{"formula": "HfFe4Ge6(001) surface", "sg": "I-42m", "case": "8.6 Å thick film", "xc": "OFR2", "electron work function [eV]": 5.0}
{"formula": "chalcopyrite AgGaS2", "case": "copper replacing silver, 1 in every 8 substituted", "xc": "r2SCAN", "substitutional energy [eV]": -0.1}
{"formula": "TiCoNiCu", "sg": "Pmmm", "xc": "vdW-DF3-opt2", "electronic density of states near the Fermi level (within about 0.4 eV) [states/eV per atom]": 0.446}
{"formula": "CdHg2S3", "sg": "Cmc2_1", "xc": "rSCAN", "remark": "doubtful: it includes the strain energy of another functional's geometry", "ΔHf [eV atom⁻¹]": -0.4}
{"formula": "Ta2CoSi2", "sg": "C2/m", "case": "platinum replacing cobalt, 1 in every 6 substituted", "xc": "PET-OMat-S (machine-learned potential)", "substitutional energy [eV]": 0.4}
{"formula": "Rb2NaLiTe2", "sg": "P-4m2", "xc": "r2SCAN", "bulk modulus [GPa]": 18}
{"formula": "Sr2SnO4", "sg": "P42/ncm", "case": "Lu substituting for Sn, 1 in 4", "xc": "LAK", "net spin magnetization integrated over the cell [Bohr magnetons]": 1, "maximum atom-resolved spin moment [Bohr magnetons]": 0.245}
{"formula": "TaCoNi", "sg": "I4mm", "case": "(100) surface, 7.8 Å film", "xc": "MVS", "magnetic moment per atom [μ_B/atom]": 0.2}